{"compound": "amorphous InGaZnO4 of low density (5.53 g/cm³)", "system": "Zn atom (bonded to 4 O; 3.56 Å from the defect) at an O vacancy holding one H (charge -1; as H on metal; the missing O was bonded to 2 In, 1 Ga and 1 Zn; nearest metals Zn at 1.9 Å, Ga at 2.0 Å, In at 2.6 Å, In at 2.8 Å and Ga at 3.2 Å)", "method": "DFT-r2SCAN", "remark": "such values missed their lab check; a learned potential made the glass; metals trap two of the electrons, and in HSE06 such forms are almost never as stable as charge +1", "⁶⁷Zn quadrupole coupling constant (C_Q) [MHz]": 21.2, "electric field gradient asymmetry parameter": 0.86}
{"compound": "adsorbed CH3F on unpassivated Si(100) with a p(2×2) buckled-dimer reconstruction", "system": "adsorbed without dissociation, 0.85/nm²", "method": "HSE06-D3//r2SCAN+rVV10", "remark": "the same calculation in r2SCAN+rVV10 missed its lab check", "adsorption energy E_ads (negative = exothermic) [eV]": -0.41}
{"compound": "reaction CH2C(O)CHCHCH* + O* → CH2C(O)CHCCH* + OH* on the Mo(110) surface", "method": "optB88-vdW//rev-vdW-DF2", "remark": "the same calculation in rev-vdW-DF2 missed its lab check", "E_act vs. separately adsorbed reactants [eV]": 1.72}
{"compound": "thermal ALD of Ru on Ru(0001) from Ru(dmbd)(CO)3, then HCHO", "system": "doses: 10 Pa for 2 s then 100 Pa for 10 s, with 5 s purges, dmbd: 2,3-dimethylbutadiene", "method": "a mean-field microkinetic model on optB88-vdW//rev-vdW-DF2 (worse than guessing on published processes)", "remark": "this model missed its lab check; the model has no sink for the precursor's carbon, so any that stays limits growth; no growth of Ru, with solid C favoured; that may be false, as this functional puts deposition too far uphill", "net areal density of Ru atoms added per cycle at 100 °C [atoms/nm²]": 0.00, "net areal density of Ru atoms added per cycle at 200 °C [atoms/nm²]": 0.00, "net areal density of Ru atoms added per cycle at 300 °C [atoms/nm²]": 0.028}
{"compound": "alpha-quartz SiO2", "space_group": "P3221", "system": "As on Si's site next to N on O's site, charge +1, spin 1/2, about C1 symmetry, nucleus: O with 2 Si at 1.59 to 1.62 Å, 2.63 Å from the atom with the most spin", "method": "DFT-HSE06", "¹⁷O Fermi contact term [MHz]": -2.02, "¹⁷O dipolar hyperfine coupling T (A∥ = a_iso + 2T) [MHz]": -1.36, "quadrupolar coupling constant χ of oxygen-17 [MHz]": -5.33, "asymmetry parameter η": 0.28, "spin-up minus spin-down electron count in the atom's Voronoi cell [electrons]": 0.006, "integrated p spin density inside the atomic PAW sphere [electrons]": 0.005}
{"compound": "gas-phase reaction GaH2(NMe2) → GaH(NMe2) + H", "method": "ωB97M(2)//PBE0-D3(BJ)", "remark": "not checked against measurements", "bond dissociation enthalpy (BDE) at 298 K [kJ/mol]": 345.4}
{"compound": "β-Si3N4(0001) with 6.0 × 10^14 cm⁻² NH2 and 6.0 × 10^14 cm⁻² NH", "system": "etch step (*N)2(*NH)Si(NH2) + HF(g) → (*N)2(*NH)SiF + NH3(g) (HF replacing NH2), surface unit cell of 1.50 nm²", "method": "ωB97M-V//r2SCAN+rVV10 with a CCSD(T) cluster correction", "remark": "not checked against measurements", "E_ads before reaction (negative = bound) [eV]": -0.63, "reaction energy ΔE = E(separated products) − E(separated reactants) [eV]": -0.99, "reaction energy to the adsorbed products, referenced to the separated reactants, excluding desorption [eV]": -1.29, "product desorption energy [eV]": 0.30}
{"compound": "monoclinic hafnium dioxide", "system": "defect pair of a substitutional Sn impurity at the Hf site and an O vacancy, charge +1, spin 1/2, on the O site with 3 Hf at a mean 2.08 Å, about C1 symmetry, nucleus: O with 3 Hf at 2.12 to 2.23 Å and 1 Sn at 2.27 Å, 2.27 Å from the atom with the most spin", "method": "PBEsol on HSE06 geometries", "remark": "this charge is never the stable one", "¹⁷O Fermi contact term [MHz]": -33.9, "¹⁷O dipolar hyperfine coupling T (A∥ = a_iso + 2T) [MHz]": -6.76, "quadrupolar coupling constant χ of oxygen-17 [MHz]": -2.02, "spin-up minus spin-down electron count in the atom's Voronoi cell [electrons]": 0.055}
{"compound": "ordered Hf0.5Zr0.5O2", "space_group": "Pc, No. 7", "system": "interstitial O, 0 charge state, polar o-phase, Hf and Zr ordered on alternate (001) planes, O site with O–Zr = 2.04–2.16 Å (×2) and O–Hf = 2.13 Å (×1)", "method": "DFT-r2SCAN", "net atomic charge from Bader analysis for one Hf atom 3.5 Å from the center of the defect [e]": 2.66, "net atomic charge from Bader analysis for one O atom 4.0 Å from the center of the defect [e]": -1.34, "net atomic charge from Bader analysis for one O atom 4.3 Å from the center of the defect [e]": -1.34, "net atomic charge from Bader analysis for one Zr atom 4.5 Å from the center of the defect [e]": 2.67, "net atomic charge from Bader analysis for one O atom 4.9 Å from the center of the defect [e]": -1.33}
{"compound": "polar Pca2₁ phase of ZrO2 with 6.25 cat.% Y and compensating vacancies on 1.56% of O sites", "system": "uniform cation-plane-crossing switching path through Pbcm (oxygen crosses), (001) film, ε_biax = -1%, one quasirandom Zr30Y2O63 cell", "method": "DFT-r2SCAN", "remark": "not checked against measurements", "switching barrier Eb [meV per formula unit]": 142.3, "E_reversed − E_initial (dopants fixed in place) [meV per formula unit]": 2.4, "Psp (half the switching charge along c) [μC/cm2]": 67.0}